- isolated H⁰–W⁰ atom pair, lowest electronic state found, head-on collision, vs. center-of-mass energy: scalar-relativistic LDA (remark: not checked against measurements; lacks spin-orbit coupling, which matters here) internuclear separation at closest approach for E = 1 eV 1.172 Å, internuclear separation at closest approach for E = 3 eV 1.102 Å, internuclear separation at closest approach for E = 10 eV 0.953 Å, internuclear separation at closest approach for E = 30 eV 0.761 Å, internuclear separation at closest approach for E = 100 eV 0.543 Å